r2SCAN gives wurtzite-type AlN with zinc substituted on 8.33% and silicon on 8.33% of the cation sites ((0001) film at +2% biaxial strain, one quasi-random Al40Zn4Si4N48 cell, single domain) (remark: not checked against measurements) a piezoelectric coefficient e33 of 1.73 C/m2, a piezoelectric coefficient e31 of -0.42 C/m2, a piezoelectric coefficient e15 of -0.16 C/m2 and an e31,f of -0.97 C/m2.
r2SCAN+rVV10 gives wurtzite-type Al0.75Sc0.25N with calcium substituted on 4.17% and zirconium on 4.17% of the cation sites (stress-free, one quasi-random Al32Sc12Zr2Ca2N48 cell, single domain) (remark: not checked against measurements) a piezoelectric coefficient e33 of 2.31 C/m2, a piezoelectric coefficient e31 of -0.72 C/m2, a piezoelectric coefficient e15 of -0.31 C/m2 and an e31,f of -2.03 C/m2.
PBEsol gives wurtzite Al0.67Sc0.33N with B on 8.33% of the cation sites ((0001) film at -1% biaxial strain, one quasi-random Al28Sc16B4N48 cell, single domain) (remark: not checked against measurements) a piezoelectric coefficient e33 of 1.93 C/m2, a piezoelectric coefficient e31 of -0.84 C/m2, a piezoelectric coefficient e15 of -0.31 C/m2 and an e31,f of -2.11 C/m2.
r2SCAN+rVV10 predicts that hexagonal wurtzite Zn0.67Mg0.33O with 8.33% anion-site Se doping (stress-free, one quasi-random Zn32Mg16O44Se4 cell, single domain) (remark: not checked against measurements) has a piezoelectric coefficient e33 of 1.38 C/m2, a piezoelectric coefficient e31 of -0.58 C/m2, a piezoelectric coefficient e15 of -0.46 C/m2 and an e31,f of -1.29 C/m2.
LDA predicts that ZrO2:Ba (Pca2₁, 3.12% cation-site substitution, 1.56% of O sites vacant for charge balance) ((111) film at 0% biaxial strain, one quasi-random Zr31BaO63 cell, single domain, axis 1 the long one and 3 along the polarization as counted from fluorite) (remark: not checked against measurements) has a piezoelectric coefficient e33 of -1.86 C/m2, a piezoelectric coefficient e31 of -1.17 C/m2, a piezoelectric coefficient e32 of -1.92 C/m2, a piezoelectric coefficient e15 of -0.17 C/m2 and a piezoelectric coefficient e24 of 0.69 C/m2.
LDA gives HfO2:Mg (Pca2₁, 3.12% cation-site substitution, 1.56% of O sites vacant for charge balance) ((111) film at +1% biaxial strain, one quasi-random Hf31MgO63 cell, single domain, axis 1 the long one and 3 along the polarization as counted from fluorite) (remark: not checked against measurements) a piezoelectric coefficient e33 of -1.23 C/m2, a piezoelectric coefficient e31 of -1.33 C/m2, a piezoelectric coefficient e32 of -1.33 C/m2, a piezoelectric coefficient e15 of -0.20 C/m2 and a piezoelectric coefficient e24 of 0.70 C/m2.
LDA gives w-GaN:Sc with Sc at 41.7% of cation sites ((0001) film at -1% biaxial strain, one quasi-random Ga28Sc20N48 cell, single domain) (remark: not checked against measurements) a piezoelectric coefficient e33 of 1.68 C/m2, a piezoelectric coefficient e31 of -0.62 C/m2, a piezoelectric coefficient e15 of -0.32 C/m2 and an e31,f of -1.66 C/m2.
HSE06 predicts that HfO2:Zr in the polar orthorhombic phase at 25% cation substitution, the dopants filling adjacent (010) cation planes in turn (stress-free, Hf24Zr8O64 cell, single domain, axis 1 the long one and 3 along the polarization as counted from fluorite) (remark: not checked against measurements) has a piezoelectric coefficient e33 of -1.32 C/m2, a piezoelectric coefficient e31 of -1.88 C/m2, a piezoelectric coefficient e32 of -1.49 C/m2, a piezoelectric coefficient e15 of -0.30 C/m2 and a piezoelectric coefficient e24 of 0.56 C/m2.
r2SCAN+rVV10 gives polar orthorhombic (Pca21) HfO2 with Y on 6.25% of the cation sites, compensating vacancies on 1.56% of the O sites and uncompensated vacancies on 1.56% of the O sites (stress-free, one quasi-random Hf30Y2O62 cell, single domain, axis 1 the long one and 3 along the polarization as counted from fluorite) (remark: not checked against measurements) a piezoelectric coefficient e33 of -1.42 C/m2, a piezoelectric coefficient e31 of -1.23 C/m2, a piezoelectric coefficient e32 of -1.32 C/m2, a piezoelectric coefficient e15 of -0.16 C/m2 and a piezoelectric coefficient e24 of 0.64 C/m2.
PBEsol predicts that wurtzite-type ZnO containing Si at 4.17% of cation sites and charge-balancing cation vacancies at 4.17% of cation sites (stress-free, one quasi-random Zn44Si2O48 cell, single domain) (remark: not checked against measurements) has a piezoelectric coefficient e33 of 1.16 C/m2, a piezoelectric coefficient e31 of -0.61 C/m2, a piezoelectric coefficient e15 of -0.46 C/m2 and an e31,f of -1.16 C/m2.
HSE06 gives orthorhombic Pca2_1 Hf0.5Zr0.5O2:Sc (6.25% of cation sites) with compensating vacancies on 1.56% and additional uncompensated vacancies on 1.56% of the O sites (stress-free, one quasi-random Hf15Zr15Sc2O62 cell, single domain, axis 1 the long one and 3 along the polarization as counted from fluorite) (remark: not checked against measurements) a piezoelectric coefficient e33 of -1.30 C/m2, a piezoelectric coefficient e31 of -1.67 C/m2, a piezoelectric coefficient e32 of -1.43 C/m2, a piezoelectric coefficient e15 of -0.28 C/m2 and a piezoelectric coefficient e24 of 0.52 C/m2.
PBEsol predicts that HfO2 in the polar orthorhombic Pca2_1 phase ((001) film at 0% biaxial strain, single domain, axis 1 the long one and 3 along the polarization as counted from fluorite) (remark: not checked against measurements) has a piezoelectric coefficient e33 of -1.34 C/m2, a piezoelectric coefficient e31 of -1.53 C/m2, a piezoelectric coefficient e32 of -1.40 C/m2, a piezoelectric coefficient e15 of -0.23 C/m2 and a piezoelectric coefficient e24 of 0.68 C/m2.
r2SCAN+rVV10 gives wurtzite AlN with Zn on 8.33% of the cation sites and Zr on 8.33% of the cation sites ((0001) film at +3% biaxial strain, one quasi-random Al40Zn4Zr4N48 cell, single domain) (remark: not checked against measurements) a piezoelectric coefficient e33 of 2.53 C/m2, a piezoelectric coefficient e31 of -0.47 C/m2, a piezoelectric coefficient e15 of -0.13 C/m2 and an e31,f of -1.65 C/m2.
r2SCAN predicts that polar orthorhombic (Pca21) HfO2 with Y on 12.5% of the cation sites and compensating vacancies on 3.12% of the O sites (stress-free, one quasi-random Hf28Y4O62 cell, single domain, axis 1 the long one and 3 along the polarization as counted from fluorite) (remark: not checked against measurements) has a piezoelectric coefficient e33 of -0.67 C/m2, a piezoelectric coefficient e31 of -0.60 C/m2, a piezoelectric coefficient e32 of -1.04 C/m2, a piezoelectric coefficient e15 of 0.08 C/m2 and a piezoelectric coefficient e24 of 0.63 C/m2.
PBEsol gives wurtzite-type GaN containing Si at 18.8% of cation sites and charge-balancing cation vacancies at 6.25% of cation sites (stress-free, one quasi-random Ga36Si9N48 cell, single domain) (remark: not checked against measurements) a piezoelectric coefficient e33 of 0.80 C/m2, a piezoelectric coefficient e31 of -0.43 C/m2, a piezoelectric coefficient e15 of -0.29 C/m2 and an e31,f of -0.63 C/m2.
LDA predicts that La,Y-codoped polar orthorhombic (Pca2_1) ZrO2 with La on 3.12% and Y on 3.12% of the cation sites and compensating vacancies on 1.56% of the O sites (stress-free, one quasi-random Zr30LaYO63 cell, single domain, axis 1 the long one and 3 along the polarization as counted from fluorite) (remark: not checked against measurements) has a piezoelectric coefficient e33 of -1.85 C/m2, a piezoelectric coefficient e31 of -1.01 C/m2, a piezoelectric coefficient e32 of -1.83 C/m2, a piezoelectric coefficient e15 of -0.13 C/m2 and a piezoelectric coefficient e24 of 0.73 C/m2.
r2SCAN+rVV10 predicts that wurtzite GaN with Yb on 25% of the cation sites (stress-free, one quasi-random Ga36Yb12N48 cell, single domain) (remark: not checked against measurements) has a piezoelectric coefficient e33 of 1.60 C/m2, a piezoelectric coefficient e31 of -0.59 C/m2, a piezoelectric coefficient e15 of -0.31 C/m2 and an e31,f of -1.34 C/m2.
r2SCAN+rVV10 gives wurtzite-type GaN with magnesium substituted on 16.7% and silicon on 16.7% of the cation sites ((0001) film at +2% biaxial strain, one quasi-random Ga32Mg8Si8N48 cell, single domain) (remark: not checked against measurements) a piezoelectric coefficient e33 of 1.23 C/m2, a piezoelectric coefficient e31 of -0.28 C/m2, a piezoelectric coefficient e15 of -0.18 C/m2 and an e31,f of -0.63 C/m2.
PBEsol gives polar orthorhombic (Pca21) HfO2 with Y on 6.25% of the cation sites and compensating vacancies on 1.56% of the O sites ((111) film at 0% biaxial strain, one quasi-random Hf30Y2O63 cell, single domain, axis 1 the long one and 3 along the polarization as counted from fluorite) (remark: not checked against measurements) a piezoelectric coefficient e33 of -1.20 C/m2, a piezoelectric coefficient e31 of -1.29 C/m2, a piezoelectric coefficient e32 of -1.31 C/m2, a piezoelectric coefficient e15 of -0.18 C/m2 and a piezoelectric coefficient e24 of 0.66 C/m2.
HSE06 gives wurtzite AlN in which Be replaces 4.17% of the cations and O replaces 4.17% of the anions (stress-free, one quasi-random Al46Be2N46O2 cell, single domain) (remark: not checked against measurements) a piezoelectric coefficient e33 of 1.55 C/m2, a piezoelectric coefficient e31 of -0.54 C/m2, a piezoelectric coefficient e15 of -0.29 C/m2 and an e31,f of -0.98 C/m2.
LDA gives w-GaN:In with In at 33.3% of cation sites ((0001) film at +1% biaxial strain, one quasi-random Ga32In16N48 cell, single domain) (remark: not checked against measurements) a piezoelectric coefficient e33 of 1.11 C/m2, a piezoelectric coefficient e31 of -0.44 C/m2, a piezoelectric coefficient e15 of -0.32 C/m2 and an e31,f of -0.78 C/m2.
PBEsol predicts that polar orthorhombic (Pca21) HfO2 with Ce on 6.25% of the cation sites ((001) film at +2% biaxial strain, one quasi-random Hf30Ce2O64 cell, single domain, axis 1 the long one and 3 along the polarization as counted from fluorite) (remark: not checked against measurements) has a piezoelectric coefficient e33 of -2.05 C/m2, a piezoelectric coefficient e31 of -2.80 C/m2, a piezoelectric coefficient e32 of -1.77 C/m2, a piezoelectric coefficient e15 of -0.53 C/m2 and a piezoelectric coefficient e24 of 0.48 C/m2.
LDA gives wurtzite Al0.67Sc0.33N with Ga on 8.33% of the cation sites ((0001) film at -3% biaxial strain, one quasi-random Al28Sc16Ga4N48 cell, single domain) (remark: not checked against measurements) a piezoelectric coefficient e33 of 1.58 C/m2, a piezoelectric coefficient e31 of -0.80 C/m2, a piezoelectric coefficient e15 of -0.50 C/m2 and an e31,f of -1.62 C/m2.
r2SCAN+rVV10 gives w-GaN (stress-free, single domain) (remark: not checked against measurements) a piezoelectric coefficient e33 of 0.79 C/m2, a piezoelectric coefficient e31 of -0.44 C/m2, a piezoelectric coefficient e15 of -0.31 C/m2 and an e31,f of -0.63 C/m2.
HSE06 gives Gd,Ga-codoped polar orthorhombic (Pca2_1) Hf0.5Zr0.5O2 with Gd on 6.25% and Ga on 6.25% of the cation sites and compensating vacancies on 3.12% of the O sites (stress-free, one quasi-random Hf14Zr14Gd2Ga2O62 cell, single domain, axis 1 the long one and 3 along the polarization as counted from fluorite) (remark: not checked against measurements) a piezoelectric coefficient e33 of -1.33 C/m2, a piezoelectric coefficient e31 of -1.39 C/m2, a piezoelectric coefficient e32 of -1.26 C/m2, a piezoelectric coefficient e15 of -0.09 C/m2 and a piezoelectric coefficient e24 of 0.55 C/m2.
r2SCAN predicts that ZrO2:Ga (Pca2₁, 6.25% cation-site substitution, 1.56% of O sites vacant for charge balance) ((111) film at +2% biaxial strain, one quasi-random Zr30Ga2O63 cell, single domain, axis 1 the long one and 3 along the polarization as counted from fluorite) (remark: not checked against measurements; the polar phase is strongly distorted) has a piezoelectric coefficient e33 of -1.70 C/m2, a piezoelectric coefficient e31 of -3.20 C/m2, a piezoelectric coefficient e32 of -3.06 C/m2, a piezoelectric coefficient e15 of -0.40 C/m2 and a piezoelectric coefficient e24 of 0.98 C/m2.
LDA predicts that ZrO2:Y (Pca2₁, 6.25% cation-site substitution, 1.56% of O sites vacant for charge balance) ((111) film at 0% biaxial strain, one quasi-random Zr30Y2O63 cell, single domain, axis 1 the long one and 3 along the polarization as counted from fluorite) (remark: not checked against measurements) has a piezoelectric coefficient e33 of -1.55 C/m2, a piezoelectric coefficient e31 of -0.67 C/m2, a piezoelectric coefficient e32 of -1.58 C/m2, a piezoelectric coefficient e15 of -0.07 C/m2 and a piezoelectric coefficient e24 of 0.79 C/m2.
r2SCAN+rVV10 predicts that wurtzite-type AlN with magnesium substituted on 25% and tantalum on 12.5% of the cation sites ((0001) film at 0% biaxial strain, one quasi-random Al30Mg12Ta6N48 cell, single domain) (remark: not checked against measurements) has a piezoelectric coefficient e33 of 2.05 C/m2, a piezoelectric coefficient e31 of -0.56 C/m2, a piezoelectric coefficient e15 of -0.27 C/m2 and an e31,f of -1.55 C/m2.
LDA predicts that polar orthorhombic (Pca21) Hf0.5Zr0.5O2 with Be on 3.12% of the cation sites and compensating vacancies on 1.56% of the O sites ((111) film at +2% biaxial strain, one quasi-random Zr16Hf15BeO63 cell, single domain, axis 1 the long one and 3 along the polarization as counted from fluorite) (remark: not checked against measurements) has a piezoelectric coefficient e33 of -1.07 C/m2, a piezoelectric coefficient e31 of -1.26 C/m2, a piezoelectric coefficient e32 of -1.29 C/m2, a piezoelectric coefficient e15 of -0.07 C/m2 and a piezoelectric coefficient e24 of 0.90 C/m2.
LDA predicts that polar orthorhombic (Pca21) Hf0.5Zr0.5O2 with Lu on 6.25% of the cation sites and compensating vacancies on 1.56% of the O sites ((111) film at -2% biaxial strain, one quasi-random Hf15Zr15Lu2O63 cell, single domain, axis 1 the long one and 3 along the polarization as counted from fluorite) (remark: not checked against measurements) has a piezoelectric coefficient e33 of -1.91 C/m2, a piezoelectric coefficient e31 of -0.54 C/m2, a piezoelectric coefficient e32 of -1.57 C/m2, a piezoelectric coefficient e15 of -0.02 C/m2 and a piezoelectric coefficient e24 of 0.80 C/m2.
r2SCAN predicts that wurtzite-type AlN with calcium substituted on 16.7% and zirconium on 16.7% of the cation sites ((0001) film at +3% biaxial strain, one quasi-random Al32Ca8Zr8N48 cell, single domain) (remark: not checked against measurements) has a piezoelectric coefficient e33 of 2.42 C/m2, a piezoelectric coefficient e31 of -0.42 C/m2, a piezoelectric coefficient e15 of -0.10 C/m2 and an e31,f of -1.87 C/m2.
r2SCAN predicts that wurtzite AlN with Mg on 12.5% of the cation sites and Mo on 4.17% of the cation sites (stress-free, one quasi-random Al40Mg6Mo2N48 cell, single domain) (remark: not checked against measurements) has a piezoelectric coefficient e33 of 1.79 C/m2, a piezoelectric coefficient e31 of -0.58 C/m2, a piezoelectric coefficient e15 of -0.25 C/m2 and an e31,f of -1.23 C/m2.